| Formula | Space group | Case | Theory | Relative energy vs. the P2/m ordering with 67% heteroatomic pairs [meV/atom] |
|---|---|---|---|---|
| Pt2Cu3Au3 | P2/m, No. 10 | P2/m configuration, 53% heteroatomic pairs | SevenNet-0 (machine-learned potential) | 34.93 |